Within GGA-PBEsol, N diffusion along the coincidence interface of Mo(110) with N-terminated TiN(111) (matched at 14:13 surface cells, rotated by 0.8°, TiN strained by 0.2% and -2.7%) (remark: the same calculation in r2SCAN missed its lab check; an idealized interface) is found to have a migration barrier of the interstitial N (along [-111]) of 2.12 eV and a migration barrier of the interstitial N (along [1-12]) of 2.12 eV.
N diffusion along the coincidence interface of Ru(0001) with β-Si3N4(0001) (matched at 25:3 surface cells, rotated by 30°, Si3N4 strained by 2.6% and 2.6%) was studied in r²SCAN (remark: this method missed its lab check; an idealized interface), where its migration barrier of the interstitial N (along [2-1-10]) equals 2.57 eV and its migration barrier of the interstitial N (along [01-10]) equals 2.57 eV.
N diffusion in fcc Rh along the Σ3 (112) symmetric tilt grain boundary with tilt axis [1-10] was studied in GGA-PBEsol (remark: the same calculation in r2SCAN missed its lab check), where its migration barrier of the interstitial N (along [1-10]) equals 0.39 eV and its migration barrier of the interstitial N (along [11-1]) equals 1.53 eV.